Calculated properties

Within GGA-PBEsol, CaScGa8 [C2/m] is found to have a shortest Ca–X distance (X in the first shell) of 3.122 Å and a longest center-to-vertex distance in the Ca coordination polyhedron of 3.961 Å.